Simulation summary

We ran r2SCAN on r2SCAN+rVV10 geometries on one NH3 molecule in a-SiO_x with x = 1.75 (simulation cell: Si40O70) (at one cell's bottleneck, in a ring of 10 Si and 9 O atoms, centred 1.86 Å from the nearest atom of the undisturbed glass, closest contact H to O 2.09 Å) (remark: not checked against measurements; the glass is a bond-switching model; a lower path may be missing) and found that its permeation activation energy EP (maximum along the most favorable pathway through the glass, measured from the free gas) is 0.75 eV and its bottleneck energy of the easiest diffusion path through the glass, relative to the most stable site is 1.25 eV.

We ran HSE06 on Hf0.5Zr0.5O2:La,V (9.38 and 9.38 cat%, respectively) in the monoclinic P21/c phase (fully relaxed, single Hf13Zr13La3V3O64 SQS) (remark: not checked against measurements) and found that its shortest axis of the pseudocubic unit cell is 5.163 angstrom, its intermediate pseudo-cubic cell parameter is 5.183 angstrom and its longest pseudocubic lattice constant is 5.415 angstrom.

When vanadium-doped P6₃mc ZnO with 1.39% substitution on the zinc sublattice (5.9×10²⁰ dopant atoms/cm³) (neutral dopants in a periodic supercell, undoped r2SCAN lattice parameters, without SOC) is calculated with r2SCAN (remark: not checked against measurements), the calculated host bandgap before doping is 1.232 eV.

When an O vacancy with added H near the interface of amorphous La2O3 on amorphous SiO2 (3.1 Å into the amorphous La2O3 from interface 1) is calculated with r2SCAN (remark: one site in one model; a metastable level in HSE06; the passivant doesn't stay bonded at the defect; includes a wider rearrangement of the stack; its depth differs with its charge; the same calculation in HSE06 missed its lab check), the +2/+1 CTL referenced to the VBM of amorphous La2O3 is 1.41 eV.

When the •Ga≡As3 defect near the Al2O3/In0.5Ga0.5As(110) interface (1.2 Å into the In0.5Ga0.5As from interface 1, the upper (110) face of In0.5Ga0.5As against Al2O3, total charge +1, reaction: Ga-H → bare Ga + H in a nearby bond) is calculated with HSE06 + transition-state theory with a kT/h prefactor (remark: one path at one site in one model; the bonds that change differ from those named; not checked against measurements), the log10(k_rev/s⁻¹) with zero-point energy correction at 125 °C is 10.1 and the log10(k_rev/s⁻¹) with zero-point energy correction at 400 °C is 11.5.

When the F-43m phase of GaSb with Sn-for-Ga substitution at 6.25% of the Ga positions (doping level 1.1×10²¹ cm⁻³) (neutral dopants in a periodic supercell, undoped r2SCAN+rVV10 lattice parameters) is calculated with r2SCAN (remark: rough, as the carriers share unlike valleys), the ⟨Δa/a⟩ expected on full cell relaxation is 0.710 % and the fractional lattice constant change divided by dopant number density is 6.46 Å3.

When the etch step (*O)3SiF + HF(g) + HF(g) → (*O)2SiF2 + *OH + HF(g) (HF breaking the Si-O back bond, with a second HF as the proton's relay; once the site has reacted with 1 HF) on α-quartz SiO2(0001), fully dehydroxylated, Si–O–Si bridged (simulation cell of 1.44 nm²) is calculated with transition-state theory on HSE06-D3(BJ)//r2SCAN+rVV10 (remark: r2SCAN+rVV10 missed its lab check on barriers; the products lie above the transition state), the log10 k (k in s⁻¹, reaction from the adsorbed state, 25 °C) is -1.7, the log10 k (k in s⁻¹, reaction from the adsorbed state, 250 °C) is 3.7 and the log10 k (k in s⁻¹, reaction from the adsorbed state, 600 °C) is 6.6.

When germanium at the Σ13 (320)[001] symmetric tilt boundary of face-centered cubic Cu (Γ = 1/0.69 atoms/nm²) is calculated with PBEsol (remark: only its sign in r2SCAN was checked against measurements), the change in Griffith work of interfacial separation per solute atom (Rice-Wang, negative if embrittling), solute at the energetically preferred site on either fracture surface is -0.66 eV.

When a Pt atom (bonded to 4 C, and to 2 O of the surface) of intact adsorbed Pt(MeCp)Me3 on OH-terminated amorphous InGaZnO4 (6.9 OH nm⁻²) (θ = 0.86 nm⁻²) is calculated with r2SCAN ΔSCF on r2SCAN+rVV10 geometries (remark: not checked against measurements; one small patch, and a learned potential made the glass; the surface is metastable, as it has a lower form; partly dissociated, with a bond stretched by over 18%; a bond of the surface opens; less sure for a transition metal in a compound), the core-level Pt 4f7/2 binding-energy shift (relative to Pt bonded to 8 C in gaseous Pt(MeCp)Me3) is -0.69 eV, the initial-state part of the Pt 4f7/2 shift (relative to Pt bonded to 8 C in gaseous Pt(MeCp)Me3) is 0.15 eV and the final-state (screening) part of the Pt 4f7/2 shift (relative to Pt bonded to 8 C in gaseous Pt(MeCp)Me3) is -0.84 eV.

When the reaction O-ZnMe* + H2O → O-Zn(OH)* + CH4 (co-reactant's ligand exchange; following O-H* + ZnMe2 → O-ZnMe* + CH4; the grafted Zn is bonded to one O and one OH of the surface) on hydroxylated rutile SnO2(110), with 4.7 terminal OH and 4.7 bridging OH per nm² (1.29 nm² cell) is calculated with transition-state theory on r2SCAN+rVV10 (remark: this method missed its lab check on barriers; sensitive to the slab's thickness), the log10(rate/s⁻¹) per free site from the gas at 1 Torr, 200 °C is -0.9, the log10(rate/s⁻¹) per free site from the gas at 1 Torr, 300 °C is -0.6, the log10(rate/s⁻¹) per free site from the gas at 1 Torr, 400 °C is -0.4, the log10 of the surface reaction rate constant in s⁻¹, starting from the adsorbed state, at 100 °C is -1.3, the log10 of the surface reaction rate constant in s⁻¹, starting from the adsorbed state, at 200 °C is 1.5 and the log10 of the surface reaction rate constant in s⁻¹, starting from the adsorbed state, at 300 °C is 3.4.

When the band of the symmetric C-H stretch of CH3 bonded to Al (one mode per cell) at the reacting site after the step AlMe3 → AlMe2* + Me* on Ru(0001) surface with a (2×2) overlayer of O in hcp hollows at 0.25 ML coverage (in-plane cell area of 1.0 nm²) is calculated with rev-vdW-DF2 (remark: such values missed their lab check in r2SCAN+rVV10; the product may have lower forms), the wave number (harmonic) is 2926 1/cm.

When an isolated slab with 6 metal-atom layers built from bulk P21/c Hf0.5Zr0.5O2 in the (001) orientation (Hf/Zr alternating planes, 2×1 cell, bare surfaces, 2 Y_Hf and 1 V_O per 53 Å² cell, dopants in the surface cation layer of the face whose vacuum level was lower before doping) is calculated with r2SCAN+rVV10 (remark: not checked against measurements), the effective coordination number averaged over Y sites is 4.65, the average bond length around yttrium is 2.211 angstrom, the average Bader charge of Y is 2.20 e, the minimum Y–Y separation is 4.10 angstrom, the minimum distance between Y and the oxygen vacancy is 2.25 angstrom and the average change in bond vectors far from the dopants is 0.03 angstrom.